When the reaction Rh(C2H4)2(acac)* → Rh(C2H4)(acac)* + C2H4* on Rh(211) precovered with 7.9 NH per nm² (1.78 nm² cell, acac: acetylacetonate) is calculated with harmonic transition-state theory on r2SCAN+rVV10//rev-vdW-DF2 (remark: the same calculation in rev-vdW-DF2 missed its lab check on clean surfaces' barriers; a lower path, on which other bonds change too, may exist; the slab's lower magnetic state isn't used; may be too fast, as any rise to the separated fragments isn't counted), the log10 k$_f$(200 °C) in s⁻¹ is -5.4, the log10 k$_f$(300 °C) in s⁻¹ is -1.9, the log10 k$_f$(400 °C) in s⁻¹ is 0.5 and the log10 of the reactive sticking coefficient at 300 °C, neglecting site blocking by the layer is -7.0.
When the reaction CCH2CHCCCHCHC* → CH2CHCCCHCHC* + C* on Ir(100) is calculated with harmonic transition-state theory on RPBE//rev-vdW-DF2, the log10 k$_f$(200 °C) in s⁻¹ is -4.5, the log10 k$_f$(300 °C) in s⁻¹ is -1.4, the log10 k$_f$(400 °C) in s⁻¹ is 0.8 and the 300 °C reverse rate constant per site at unit coverages, log10(k/s⁻¹) is -5.2.
We ran harmonic transition-state theory on RPBE//rev-vdW-DF2 on HCHO* → HCO* + H* on Ru(0001) at a TMM precoverage of 2.9 nm⁻² (1.02 nm² cell, tmm: trimethylenemethane) (remark: the reactant is unbound in this method, so this means little) and found that its log10 k$_f$(200 °C) in s⁻¹ is 11.7, its log10 k$_f$(300 °C) in s⁻¹ is 12.0 and its log10 k$_f$(400 °C) in s⁻¹ is 12.2.